| Compound | Symmetry | Functional | Remark | Result |
|---|---|---|---|---|
| PtPdAgSi | P4mm | PBEsol+SOC | - | density of states within about 0.2 eV of the Fermi energy 0.293 states/eV per atom; average Fermi velocity 6.820 10⁵ m/s |
| A15 trimolybdenum silicide | - | LDA | doubtful | density of states within about 0.2 eV of the Fermi energy 0.483 states/eV per atom |